r2SCAN + spin-orbit coupling gives hole transport in ZrSe2 in P63mc, #186 (remark: The undoped crystal's own electrons and holes change the coefficient by 10 μV/K or more up to 10¹⁸ per cm³ at 600 K and up to 10¹⁹ at 900 K, and the second set's often at heavier doping and lower temperature too. Those values hang on the gap, and on giving electrons and holes the same relaxation time. r2SCAN usually makes a gap too narrow. HSE06 gives these bands a gap of 0.92 eV) a Seebeck coefficient at 300 K and a carrier concentration of 1e+18 cm⁻³ of 468 uV/K, a Seebeck coefficient at 300 K and a carrier concentration of 1e+19 cm⁻³ of 278 uV/K, a Seebeck coefficient at 300 K and a carrier concentration of 1e+20 cm⁻³ of 124 uV/K and a Seebeck coefficient at 300 K and a carrier concentration of 1e+21 cm⁻³ of 30 uV/K.